Computed values

Cu10Hg3Zn2Sn5S20 (No. 5), substitutional ruthenium impurity at the copper site by the study of a defect (r2SCAN, against HSE06's band edges) → defect's formation energy in mid-gap, under the growth that favours it 2.59 eV
platinum sulfide (PtS) (No. 84), interstitial copper atom by the study of a defect (r2SCAN, against HSE06's band edges) → defect's formation energy in mid-gap, under the growth that favours it 1.13 eV, interstitial's formation energy in mid-gap, from its element 1.07 eV
lithiotantite (LiTa3O8), substitutional ruthenium impurity at the tantalum site by the study of a defect (r2SCAN, against HSE06's band edges) → defect's formation energy in mid-gap, under the growth that favours it 1.00 eV
HgZn3S4 (Pmn21), Li on Zn's site by the study of a defect (r2SCAN, against HSE06's band edges) → defect's formation energy in mid-gap, under the growth that favours it 0.07 eV
Ag2CdSnTe3S (No. 8), interstitial nickel atom by the study of a defect (r2SCAN+rVV10, against HSE06's band edges) → defect's formation energy in mid-gap, under the growth that favours it 2.02 eV, interstitial's formation energy in mid-gap, from its element 1.29 eV
zinc-blende CdS (F-43m), interstitial Li by the study of a defect (r2SCAN, against HSE06's band edges) → defect's formation energy in mid-gap, under the growth that favours it -0.34 eV, interstitial's formation energy in mid-gap, from its element -1.79 eV
SnGe7Te8 (R3m), interstitial H by the study of a defect (r2SCAN+rVV10, against HSE06's band edges) → defect's formation energy in mid-gap, under the growth that favours it 1.70 eV
magnesium phosphide (MgP2) (No. 33), substitutional silicon impurity at the phosphorus site by the study of a defect (r2SCAN, against HSE06's band edges) → defect's formation energy in mid-gap, under the growth that favours it 1.90 eV
Cu2CdGeSe2S2 (C2), Cu on Cd's site by the study of a defect (r2SCAN, against HSE06's band edges) → defect's formation energy in mid-gap, under the growth that favours it 0.19 eV
Sc2Se2S (No. 12), interstitial oxygen atom by the study of a defect (r2SCAN, against HSE06's band edges) → defect's formation energy in mid-gap, under the growth that favours it 1.97 eV, interstitial's formation energy in mid-gap, from its element -1.26 eV
Cd2Sn2SbAs3 (No. 5), substitutional silicon impurity at the antimony site by the study of a defect (r2SCAN+rVV10, against HSE06's band edges) → defect's formation energy in mid-gap, under the growth that favours it 1.15 eV, defect's formation energy in mid-gap on its cheapest site, under the growth that favours it 1.15 eV
ZnSn2O5 (Cmcm), Cu on Zn's site by the study of a defect (r2SCAN, against HSE06's band edges) → defect's formation energy in mid-gap, under the growth that favours it 0.15 eV, defect's formation energy in mid-gap on its cheapest site, under the growth that favours it 0.15 eV